Computed values

Calculations on gaseous ZrCpCl (name: chloro(cyclopentadienyl)zirconium) with ωB97M-V//ωB97X-D3(BJ) yield a spin multiplicity of the ground state of 3.